Calculated properties

- WMoTe4 [C2/m], sheet, 3 layers: PBE+D3(BJ) ionization energy 4.6 eV
- zinc-blende CuCl [F-43m], (110) surface, 7.5 Å film: r²SCAN+D3(BJ) electron affinity 3.6 eV